Simulation summary

* BN (F-43m), Si on B's site next to interstitial H, charge +1, spin 1/2, about C3v symmetry, nucleus: B with 4 N at 1.53 to 1.60 Å and 1 H at 1.60 Å, 1.6 Å from the atom with the most spin, mean of 3 alike: r2SCAN on HSE06 geometries (remark: this charge is never the stable one; in a test radical the isotropic part was over 25% off the all-electron value) ¹¹B Fermi contact term A_iso 10.2 MHz, A_dip(¹¹B) (A∥ = A_iso + 2A_dip) 1.38 MHz